Computed values

Within r2SCAN+SOC, the neutral point defect Ge_Si in GeLaRu2Si (I4mm, No. 107) (25 atoms per supercell) is found to have a N(E) within ~0.4 eV of EF of 0.449 states/eV per atom. The (101) face of CsFI (I4/mmm, No. 139) (8.5 Å thick layer) was studied in r²SCAN, where its average nearest-neighbour interatomic distance equals 2.650 Å, its distance between the top and bottom atomic planes of the slab equals 6.603 Å and its minimum nearest-neighbour distance equals 2.297 Å. Within WC, the (11-20) face of AuIn2SbSn2 (R-3m, No. 166) (10.7 Å thick layer) (remark: doubtful: it includes the strain energy of another functional's geometry) is found to have a surface formation energy of 0.45 J/m2. Within HSE06, the point defect Lu_Sc in scandium dioxide (ScO2) (C2/m, No. 12) (1 out of 8) (remark: doubtful: it includes the strain energy of another functional's geometry) is found to have a ΔE_sub of 0.15 eV. Within SCAN, the (010) surface of PbSn2Te3 (Immm) (9.5 Å film) is found to have a calculated Eg (direct) of 0.457 eV. The neutral point defect V_Cl in ClO4Y3 (Cmcm, No. 63) (32-atom supercell, elemental reference states) was studied in MACE-MPA-0 (machine-learned potential), where its formation energy equals 3.40 eV. Within HSE06, the neutral point defect Mg_Zn in MgTe3Zn2 (I-4m2, No. 119) (30 atoms per supercell) is found to have a calculated largest gap near EF of 2.546 eV and a calculated HOMO-LUMO gap of 2.546 eV. Within r2SCAN+SOC, the neutral point defect V_N in AuN2SbTi4 (P-6m2, No. 187) (32 atoms per supercell) is found to have a N(E) within ~0.4 eV of EF of 0.664 states/eV per atom. The neutral point defect V_In (site 2 of 2) in GaIn2O6Sc (Cm, No. 8) (30-atom supercell, elemental reference states) was studied in HSE06 (remark: doubtful: it includes the strain energy of another functional's geometry), where its formation energy equals 8.62 eV. The neutral point defect V_Hf in CHf2Zn (R-3m, No. 166) (28-atom supercell, elemental reference states) was studied in r²SCAN, where its formation energy equals 4.97 eV. NaSi5Ge (Cmc21) was studied in PBEsol, where its N(E) within ~0.4 eV of EF equals 0.241 states/eV per atom, its highest zone-center phonon frequency of the computed cell equals 450.2 1/cm and its enthalpy of mixing ΔH_mix from the Cmcm end members NaSi6 and NaGe6 equals 7.898 meV atom⁻¹. Within PET-MAD-S 1.6 (machine-learned potential), Cu6S4SeTe3V2 (Cm, No. 8) is found to have a bulk modulus B of 42 GPa.